First-principles data

compound & space group & functional & result \\
\hline
Sn₃Mg₄GeP₈ & P1, triclinic & r2SCAN & density ρ 3.315 g/cm^3; average nearest-neighbor distance 2.457 angstrom; cell parameter a 6.682 angstrom; unit cell dimension b 7.020 angstrom; c-axis lattice parameter 8.264 angstrom; mean P-site bond distance (CN = 4) 2.508 angstrom \\
CuPAsN & I2₁2₁2₁, orthorhombic & r2SCAN & cell parameter a 4.717 angstrom; unit cell dimension b 5.757 angstrom; c-axis lattice parameter 8.597 angstrom; density ρ 5.219 g/cm^3; average nearest-neighbor distance 1.987 angstrom \\